Simulation summary

Ca3HfZr2N6 [C2/m], (100) surface, ending in N over CaZr, N, N and CaHf, from the bulk band edges | r²SCAN | ionization potential 3.5 eV
ThCr2Si2-type HoIr2Si2 (103) surface, Ir termination above Si | r²SCAN | shift of the outer Ir atoms toward the vacuum, relative to the slab midplane -0.28 Å
monoclinic WO(P2O7) [C2/m] | r²SCAN+rVV10 | energy above the convex hull 0.0 meV/atom | energy of cohesion 5.77 eV/atom | calculated density 4.65 g/cm^3 | SOC-corrected formation energy -2.288 eV/atom
alpha-quartz GeO2 [P3121], F_O–Si_Ge pair | HSE06 (remark: F_O–Si_Ge(-1) has rearranged away from the named sites; shallow levels aren't counted) | lowest stable charge state q_min -1 e